Crystal & Symmetry & Case & Functional & Remark & Result \\
\hline
monoclinic Co$_{3}$Ni$_{8}$ & #12 & - & DFT-PBEsol & - & ΔH$_{f}$ 0.00 eV per atom \\
ZnGa4As4S & R3m & - & DD-RSH-CAM with spin-orbit coupling & - & calculated DD-RSH-CAM minimum direct gap minus fundamental gap 0.00 eV \\
CaCu2O2 & Pnma & - & an optimally tuned hybrid (PBE-based, with a spin-orbit correction) & - & offset of the lowest direct gap above the band gap, calculated with the optimally tuned hybrid 0.06 eV \\
orthorhombic Cu$_{2}$CdSiSeS$_{3}$ & #31 & temperature: 600, bands: hse06, carriers: electrons, doping: 19 & perturbation theory (r²SCAN) & - & ε$_{∞}$ (AMSET input) 7.1 \\
rhombohedral barium chromate(V) & #166 & - & DFT-r2SCAN & - & ΔH$_{f}$ -2.73 eV per atom \\
cubic ScHf$_{6}$N$_{8}$ & #225 & - & DFT-r2SCAN & - & ΔH$_{f}$ -1.93 eV per atom \\
AlTe & R3m & - & DFT-HSE06 & - & calculated E$_{g}$ (direct) 2.46 eV \\
tetragonal AgZn$_{2}$GaS$_{4}$ & #82 & - & DFT-r2SCAN & - & volume 20.5 Å³/atom \\
triclinic nickel metavanadate & - & - & Boltzmann equation in r²SCAN+U+rVV10 & - & coherence fraction κ$_{C}$/κ$_{L}$ at 300 K (r2SCAN+U, BTE) 8.00 %; mean relative phonon linewidth at 300 K (BTE, r2SCAN+U) 1.50 % \\
tetragonal YTOS & #139 & - & r²SCAN with independent particles and HSE06's gap, where absorption reaches 1 per μm & 0.84 eV above the gap & photon energy at which the absorption coefficient reaches 1 μm⁻¹ 2.80 eV \\
Cu2HgSiS4 & Pmn21 & - & AMSET (on HSE06's bands) & - & μ$_{e}$ in the photodiode 131.9 cm² V⁻¹ s⁻¹; hole drift mobility in the photodiode 16.0 cm² V⁻¹ s⁻¹ \\
titanium aluminum carbide 312 MAX phase & - & - & r²SCAN+rVV10 & - & principal plasma energy ratio ħω_p,mid/ħω_p,max 1; flat-surface solar absorptance 49 %; daylight transmittance at a film thickness of 10 nm 27 %; plasmonic quality factor −ε$_{1}$/ε$_{2}$ at 633 nm 0.00; reflectivity at 633 nm 47 %; polarization contrast in reflectance at 633 nm 15 points \\